DFT results

crystal, symmetry, case, method, remark, result
BaSi4O9, P321, "C on O's site, site 6g at 0.26 0.74 0.68, in the growth that favours it most", r2SCAN with HSE06 band edges, -, defect formation energy at the valence band maximum (q = +2) -1.12 eV; defect formation energy at the valence band maximum (q = +1) 1.13 eV; defect formation energy at the valence band maximum (q = -1) 7.94 eV; defect formation energy at the valence band maximum (q = -2) 12.70 eV
stannite HgCu₂GeS₄, "I4̄2m, no. 121", "vacant Ge site (Va_Ge), in the growth regime where the defect forms most readily", r2SCAN with HSE06 band edges, further charges may be stable, defect formation energy at the valence band maximum (q = -4) 7.36 eV